Computed values

| Crystal | System | Method | Remark | Result |
|---|---|---|---|---|
| supported cluster of 5 cobalt atoms on bare β-Si₃N₄(0001) | energetically best arrangement flat on the substrate | r²SCAN+rVV10 | the surface is metastable, as it has a lower form | smallest Co-Co separation within the cluster 2.34 Å; d_min to surface N 1.90 Å; Σq_Bader over the cluster atoms 2.26 e; Σm_Hirshfeld over the cluster atoms (spin only) 6.4 μ_B; adhesion energy relative to the free cluster frozen in its supported geometry (positive = bound) 15.28 eV |
| 5-atom Co cluster on the Ti(0001) surface | energetically best arrangement flat on the substrate | GGA-PBEsol | the program warned about an electronic state; the slab's magnetism may be an artefact; its magnetic state differs between methods | smallest Co-Co separation within the cluster 2.49 Å; d_min to surface Ti 2.17 Å; Σm_Hirshfeld over the cluster atoms (spin only) 0.0 μ_B; adhesion energy relative to the free cluster frozen in its supported geometry (positive = bound) 21.29 eV |